Within r2SCAN+rVV10, AgSbSe2 (Pnma) is found to have a mass density of 6.08 g/cm^3, an E_hull (compound itself excluded from the hull) of 27 meV/atom and an energy of cohesion of 3.03 eV/atom. Experimentally, AgSbSe2 (halite, Fm-3m) has a density of 6.6 g/cm³. Within r2SCAN+rVV10, hexagonal Sc₂SnO (#194) is found to have a net magnetization of 0.00 μB per atom. Within RPBE, cubic Mn₅PdS₈ (100) (#216) is found to have an adsorption energy of atomic carbon at the GGA-RPBE level of 4.17 eV. Within a hydrogen-like model (on r2SCAN's band mass), C on the O site (C_O) in antiperovskite Ca₃SnO (#221) (remark: a hydrogen-like estimate) is found to have an acceptor level above the VBM of 0.00 eV and a deepest defect level measured from the nearest band edge of 0.01 eV. A neutral Pd monovacancy (V_Pd) in orthorhombic Rb₂PdSe₂ (#71) (Pd-rich) was studied in r2SCAN+rVV10, where its ΔE_f equals 2.36 eV. orthorhombic LaPd₆Cu₆ (#71) was studied in r2SCAN, where its volume equals 14.6 Å^3/atom. orthorhombic PrNiSi₂ (111) (#63) (no spin) was studied in PBEsol, where its work function φ equals 4.00 eV. monoclinic LuTiTaO₆ (#14) was studied in r2SCAN, where its volume equals 11.5 Å^3/atom.